Calculations on intermetallic SrIrPt (Imma) with r²SCAN yield an EFG Vzz (Ir) of -16.9 ×10²¹ V/m² and an asymmetry parameter of the electric field gradient at Ir of 0.03.
Calculations on intermetallic MnIrZn₂ (I4/mmm) with r²SCAN yield an EFG Vzz (Ir) of 2.65 ×10²¹ V/m² and an asymmetry parameter of the electric field gradient at Ir of 0.00.
Calculations on HgInGaSe4 (I-4) with r2SCAN+rVV10 yield an EFG Vzz (Hg) of 4.60 ×10²¹ V/m², an asymmetry parameter of the electric field gradient at Hg of 0.00, a size of the Hg NMR quadrupolar coupling CQ of 43.1 MHz and a highest NQR transition frequency for Hg of 21.5 MHz.
With r²SCAN, we obtain for intermetallic Zr₆PtAl₂ (P6̄2m) an EFG Vzz (Pt) of 49.9 ×10²¹ V/m² and an asymmetry parameter of the electric field gradient at Pt of 0.00.
With r²SCAN, we obtain for intermetallic La₂MnIr₃ (R3̄m) an EFG Vzz (Ir) of -26.1 ×10²¹ V/m², an asymmetry parameter of the electric field gradient at Ir of 0.95, a size of the Ir NMR quadrupolar coupling CQ of 516 MHz and a highest NQR transition frequency for Ir of 294 MHz.
With r²SCAN, we obtain for intermetallic AgAu₂Zn (Immm) an EFG Vzz (Au) of -7.03 ×10²¹ V/m², an asymmetry parameter of the electric field gradient at Au of 0.59, a size of the Au NMR quadrupolar coupling CQ of 93.0 MHz and a highest NQR transition frequency for Au of 49.2 MHz.
Calculations on HgBiSb (mercury bismuth antimonide) (I4mm) with r2SCAN+rVV10 yield an EFG Vzz (Hg) of -0.87 ×10²¹ V/m², an asymmetry parameter of the electric field gradient at Hg of 0.00, a size of the Hg NMR quadrupolar coupling CQ of 8.11 MHz and a highest NQR transition frequency for Hg of 4.06 MHz.
With r²SCAN, we obtain for intermetallic La₄Ir₂Cu (C2/m) an EFG Vzz (Ir) of -31.8 ×10²¹ V/m², an asymmetry parameter of the electric field gradient at Ir of 0.23, a size of the Ir NMR quadrupolar coupling CQ of 627 MHz and a highest NQR transition frequency for Ir of 316 MHz.
Calculations on Ti3PtC (Imma) with r²SCAN yield an EFG Vzz (Pt) of -10.4 ×10²¹ V/m² and an asymmetry parameter of the electric field gradient at Pt of 0.24.
Calculations on intermetallic W₂Rh₅Pt (Amm2) with r²SCAN yield an EFG Vzz (Pt) of -3.83 ×10²¹ V/m² and an asymmetry parameter of the electric field gradient at Pt of 0.73.
With r²SCAN, we obtain for intermetallic Ba₂IrZn₂ (C2/m) an EFG Vzz (Ir) of 18.6 ×10²¹ V/m², an asymmetry parameter of the electric field gradient at Ir of 0.51, a size of the Ir NMR quadrupolar coupling CQ of 366 MHz and a highest NQR transition frequency for Ir of 191 MHz.
With r²SCAN, we obtain for Sc₃TiSb₄ (scandium titanium antimonide) (Cmmm) an EFG Vzz (Ti) of 2.60 ×10²¹ V/m², an asymmetry parameter of the electric field gradient at Ti of 0.75, a size of the Ti NMR quadrupolar coupling CQ of 15.5 MHz and a highest NQR transition frequency for Ti of 3.13 MHz.
Calculations on Tl3Hg2ZnF9 (P-3m1) with r²SCAN yield an EFG Vzz (Hg) of 0.99 ×10²¹ V/m², an asymmetry parameter of the electric field gradient at Hg of 0.00, a size of the Hg NMR quadrupolar coupling CQ of 9.27 MHz and a highest NQR transition frequency for Hg of 4.63 MHz.
Calculations on intermetallic Fe₂Pt₈Au (C2/m) with r²SCAN yield an EFG Vzz (Au) of -4.12 ×10²¹ V/m², an asymmetry parameter of the electric field gradient at Au of 0.21, a size of the Au NMR quadrupolar coupling CQ of 54.5 MHz and a highest NQR transition frequency for Au of 27.5 MHz.
Calculations on MnPtSi (P-6m2) with r²SCAN yield an EFG Vzz (Pt) of 14.8 ×10²¹ V/m² and an asymmetry parameter of the electric field gradient at Pt of 0.00.
With r²SCAN, we obtain for La₂IrPd₃Ge₄ (lanthanum iridium palladium germanide) (P4̄m2) an EFG Vzz (Ir) of -8.82 ×10²¹ V/m² and an asymmetry parameter of the electric field gradient at Ir of 0.00.
With r²SCAN, we obtain for intermetallic Y₅Ir₂In (I4/mcm) an EFG Vzz (Ir) of -15.0 ×10²¹ V/m², an asymmetry parameter of the electric field gradient at Ir of 0.21, a size of the Ir NMR quadrupolar coupling CQ of 295 MHz and a highest NQR transition frequency for Ir of 149 MHz.
Calculations on RbHg₂InF₈ (rubidium mercury indium fluoride) (P1̄) with r²SCAN yield an EFG Vzz (Hg) of -33.1 ×10²¹ V/m² and an asymmetry parameter of the electric field gradient at Hg of 0.88.
Calculations on Y5Pt2Ge5 (C2/m) with r²SCAN yield an EFG Vzz (Pt) of 39.3 ×10²¹ V/m² and an asymmetry parameter of the electric field gradient at Pt of 0.08.
With r2SCAN+rVV10, we obtain for RbHgSiTe3 (C2/m) an EFG Vzz (Hg) of -46.6 ×10²¹ V/m² and an asymmetry parameter of the electric field gradient at Hg of 0.21.
Calculations on K₂Hg₂Br₅ (potassium mercury bromide) (C2/m) with r2SCAN+rVV10 yield an EFG Vzz (Hg) of 23.2 ×10²¹ V/m² and an asymmetry parameter of the electric field gradient at Hg of 0.54.
With r²SCAN, we obtain for intermetallic Rh₅Ir (Cmmm) an EFG Vzz (Ir) of 0.55 ×10²¹ V/m², an asymmetry parameter of the electric field gradient at Ir of 0.90, a size of the Ir NMR quadrupolar coupling CQ of 10.8 MHz and a highest NQR transition frequency for Ir of 6.11 MHz.
Calculations on intermetallic Mg₂PtCu (Pmmm) with r²SCAN yield an EFG Vzz (Pt) of -12.0 ×10²¹ V/m² and an asymmetry parameter of the electric field gradient at Pt of 0.63.
With r²SCAN, we obtain for Pd14AuSb (Amm2) an EFG Vzz (Au) of 15.0 ×10²¹ V/m², an asymmetry parameter of the electric field gradient at Au of 0.24, a size of the Au NMR quadrupolar coupling CQ of 198 MHz and a highest NQR transition frequency for Au of 100 MHz.